Simulation summary

Compound; Space group; Method; Result
Ga12AgLa4; Im-3m; r²SCAN; "average Bader volume of La 22.2 Å^3; average Bader volume of Ag 23.1 Å^3; average Bader volume of Ga 20.6 Å^3"
C9H16ClNO5; P-1; r2SCAN+rVV10; "average Bader volume of C 9.1 Å^3; average Bader volume of H 3.8 Å^3; average Bader volume of O 18.0 Å^3; average Bader volume of N 11.9 Å^3; average Bader volume of Cl 32.0 Å^3"
AlSr2Ba; P4/mmm; r²SCAN; "average Bader volume of Ba 65.6 Å^3; average Bader volume of Sr 30.1 Å^3; average Bader volume of Al 54.7 Å^3"
PuCe2O4Te; P4/mmm; r2SCAN+U; "average Bader volume of Ce 18.9 Å^3; average Bader volume of Pu 16.1 Å^3; average Bader volume of O 12.9 Å^3; average Bader volume of Te 40.5 Å^3"
Ta3YO9; P21/m; r²SCAN; "average Bader volume of Y 12.3 Å^3; average Bader volume of Ta 9.1 Å^3; average Bader volume of O 13.5 Å^3"
CuNiBaGe; R3m; r²SCAN; "average Bader volume of Ba 28.9 Å^3; average Bader volume of Ni 17.6 Å^3; average Bader volume of Cu 16.8 Å^3; average Bader volume of Ge 22.3 Å^3"
IrTiBa4O8; Cmmm; r²SCAN; "average Bader volume of Ba 22.9 Å^3; average Bader volume of Ti 7.0 Å^3; average Bader volume of Ir 11.8 Å^3; average Bader volume of O 13.1 Å^3"
La5S7; C2/m; r2SCAN+rVV10; "average Bader volume of La 21.6 Å^3; average Bader volume of S 30.4 Å^3"